Calculated properties

| Compound | Space group | Case | Method | Remark | Result |
|---|---|---|---|---|---|
| HfZrO₄ | Pc | substitutional manganese impurity at the hafnium site, polar orthorhombic phase, Hf and Zr in alternate (001) planes, charge -2, spin 5/2, about C1 symmetry, nucleus: O with 2 Zr at 1.97 to 2.07 Å and 1 Mn at 2.21 Å, 2.21 Å from the atom with the most spin, mean of 2 alike | HSE | the sign means little, as η is near 1 | quadrupole coupling eQVzz/h of ¹⁷O 1.18 MHz; field-gradient asymmetry η 0.93 |
| zincite (ZnO) | - | substitutional rhodium impurity at the zinc site, charge +1, spin 1, about C3v symmetry, nucleus: O with 3 Zn at 1.98 Å and 1 Rh at 2.08 Å, 2.08 Å from the atom with the most spin | r²SCAN on HSE06 geometries | - | quadrupole coupling eQVzz/h of ¹⁷O -2.50 MHz; net spin on the atom (in its Voronoi cell) -0.027 electrons |
| beta-Ga₂O₃ | C2/m | aluminum–beryllium complex (Al_Ga–Be_Ga), charge +1, spin 1, on the Ga site with 4 O at a mean 1.84 Å and the Ga site with 6 O at a mean 2.00 Å, about C1 symmetry, nucleus: O with 1 Be at 1.73 Å and 2 Ga at 1.93 to 2.13 Å, 2.67 Å from the atom with the most spin | r²SCAN on HSE06 geometries | - | quadrupole coupling eQVzz/h of ¹⁷O -8.15 MHz; net spin on the atom (in its Voronoi cell) 0.661 electrons |
| monoclinic HfO2 | P21/c | F on O's site next to Ti on Hf's site, charge -1, spin 1, on the O site with 3 Hf at a mean 2.08 Å, about C1 symmetry, nucleus: O with 2 Hf at 1.98 to 2.06 Å and 1 Ti at 2.13 Å, 2.13 Å from the atom with the most spin | HSE | the sign means little, as η is near 1 | quadrupole coupling eQVzz/h of ¹⁷O 0.40 MHz; field-gradient asymmetry η 0.90 |
| hexagonal La₂O₃ | - | yttrium–oxygen complex (Y_La–Oᵢ), charge -1, spin 1/2, about Cs symmetry, nucleus: O with 1 O at 2.09 Å, 1 Y at 2.17 Å and 2 La at 2.39 Å, part of the defect and with the most spin | r²SCAN on HSE06 geometries | this charge is never the stable one | quadrupole coupling eQVzz/h of ¹⁷O -8.43 MHz; net spin on the atom (in its Voronoi cell) 0.522 electrons |
| α-Al₂O₃ | R3̄c | gallium–lanthanum complex (Ga_Al–La_Al), charge -1, spin 1/2, about C1 symmetry, nucleus: O with 2 Al at 1.79 to 1.90 Å, 1 Ga at 2.12 Å and 1 La at 2.13 Å, 2.12 Å from the atom with the most spin | r²SCAN on HSE06 geometries | this charge is never the stable one | quadrupole coupling eQVzz/h of ¹⁷O 3.71 MHz; net spin on the atom (in its Voronoi cell) 0.044 electrons |
| zircon-type HfSiO₄ | - | titanium–vacancy complex (Ti_Hf–V_O), charge +1, spin 1/2, about Cs symmetry, nucleus: O with 1 Si at 1.62 Å, 1 Hf at 2.09 Å and 1 Ti at 2.16 Å, 2.16 Å from the atom with the most spin, mean of 2 alike | DD-PBE0 on HSE06 geometries | the sign means little, as η is near 1 | quadrupole coupling eQVzz/h of ¹⁷O -2.78 MHz |
| quartz (SiO₂) | P3₂21 | germanium–potassium complex (Ge_Si–Kᵢ), charge 0, spin 1/2, about C1 symmetry, nucleus: O with 1 Si at 1.60 Å, 1 Ge at 1.86 Å and 1 K at 2.46 Å, 1.86 Å from the atom with the most spin | r²SCAN on HSE06 geometries | this charge is never the stable one | quadrupole coupling eQVzz/h of ¹⁷O -6.10 MHz; net spin on the atom (in its Voronoi cell) 0.044 electrons |
| MgO | Fm3̄m | sodium–vacancy complex (Na_Mg–V_O), charge 0, spin 1/2, about C4v symmetry, nucleus: O with 5 Mg at 2.02 to 2.11 Å and 1 Na at 2.21 Å, 4.8 Å from the atom with the most spin, mean of 4 alike | r²SCAN on HSE06 geometries | - | quadrupole coupling eQVzz/h of ¹⁷O 1.15 MHz; net spin on the atom (in its Voronoi cell) 0.012 electrons |
| monoclinic ZrO₂ | P2₁/c | substitutional vanadium impurity at the zirconium site, charge -1, spin 1, about C1 symmetry, nucleus: O with 2 Zr at 2.03 to 2.11 Å and 1 V at 2.05 Å, 2.05 Å from the atom with the most spin | r²SCAN on HSE06 geometries | - | quadrupole coupling eQVzz/h of ¹⁷O -1.90 MHz; net spin on the atom (in its Voronoi cell) 0.028 electrons |
| anatase (TiO₂) | - | nitrogen–nitrogen complex (N_O–N_O), charge +1, spin 1/2, about Cs symmetry, nucleus: O with 3 Ti at 1.84 to 1.95 Å, 2.63 Å from the atom with the most spin | r²SCAN on HSE06 geometries | this charge is never the stable one | quadrupole coupling eQVzz/h of ¹⁷O -0.83 MHz; net spin on the atom (in its Voronoi cell) 0.007 electrons |
| InGaZnO₄ | P2/m | nitrogen–nitrogen complex (N_O–N_O), Ga and Zn ordered in rows, charge -1, spin 1/2, on the O site with 2 Ga and 2 Zn at a mean 2.03 Å and the O site with 2 Ga and 2 Zn at a mean 2.03 Å, about C1 symmetry, nucleus: O with 2 Ga at 1.87 to 2.19 Å and 2 Zn at 1.97 Å, 2.77 Å from the atom with the most spin | PBEsol on HSE06 geometries | the sign means little, as η is near 1 | quadrupole coupling eQVzz/h of ¹⁷O -2.67 MHz |
| alpha-quartz GeO₂ | P3₁21 | nitrogen–nitrogen complex (N_O–N_O), charge -1, spin 1/2, about C1 symmetry, nucleus: O with 2 Ge at 1.74 to 1.76 Å, 2.88 Å from the atom with the most spin | r²SCAN on HSE06 geometries | this charge is never the stable one | quadrupole coupling eQVzz/h of ¹⁷O -7.16 MHz; net spin on the atom (in its Voronoi cell) 0.005 electrons |
| ZrSiO4 | I41/amd | interstitial H, charge 0, spin 1/2, about C1 symmetry, nucleus: O with 1 Si at 1.61 Å and 2 Zr at 2.16 to 2.19 Å, 2.16 Å from the atom with the most spin | PBEsol on HSE06 geometries | this charge is never the stable one; the sign means little, as η is near 1 | quadrupole coupling eQVzz/h of ¹⁷O -2.51 MHz |
| cubic GaP | - | oxygen–silicon complex (O_P–Si_Ga), charge -1, spin 1/2, about C1 symmetry, nucleus: O with 1 Si at 1.60 Å and 1 Ga at 1.94 Å, part of the defect, 2.87 Å from the atom with the most spin | HSE | this charge is never the stable one | quadrupole coupling eQVzz/h of ¹⁷O -6.25 MHz; field-gradient asymmetry η 0.15; net spin on the atom (in its Voronoi cell) 0.033 electrons; net s spin on the atom (in its PAW sphere) 0.001 electrons; net p spin on the atom (in its PAW sphere) 0.016 electrons |
| bixbyite Y₂O₃ | - | substitutional calcium impurity at the yttrium site, charge 0, spin 1/2, on the Y site with 6 O at a mean 2.28 Å, about C1 symmetry, nucleus: O with 4 Y at 2.25 to 2.33 Å, 2.84 Å from the atom with the most spin | PBEsol on HSE06 geometries | a lower, rearranged state exists; the sign means little, as η is near 1 | quadrupole coupling eQVzz/h of ¹⁷O 1.02 MHz |
| rutile SnO2 | P42/mnm | Mo on Sn's site, charge +1, spin 1/2, about D2h symmetry, nucleus: O with 1 Mo at 1.99 Å and 2 Sn at 2.10 to 2.11 Å, 1.99 Å from the atom with the most spin, mean of 4 alike | r²SCAN on HSE06 geometries | - | quadrupole coupling eQVzz/h of ¹⁷O 3.47 MHz; net spin on the atom (in its Voronoi cell) 0.024 electrons |